| Compound | Case | Theory | Remark | Stable charge across the gap of amorphous InGaZn4O7 [e] |
|---|---|---|---|---|
| In_Al near the a-Al2O3/a-InGaZn4O7 interface | 5.1 Å into the amorphous Al2O3 from interface 2, at a site bonded to 5 O | r²SCAN | one site in one model; shallow levels aren't counted | 0.00 |